Calculated properties

With DFT (r2SCAN), we obtain for a V(Bi)⁰ center (site 1 of 2) in tetragonal CsRbMg₂Bi₂ [P4mm] (24-atom supercell) a maximum local spin moment of 0.072 μB.
Calculations on Ru substituting for Li in Li2O [Fm-3m] (1 in 32) with DFT (PBEsol) (remark: doubtful: two programs disagree under PBEsol) yield a maximum local spin moment of 1.608 μB.